We ran AM05 on SnNiSrSi (Pm) (remark: doubtful: it includes the strain energy of another functional's geometry) and found that its mixing energy relative to SrNiSi<sub>2</sub> and SrNiSn<sub>2</sub> in the Cmcm structure is 57.18 meV per atom.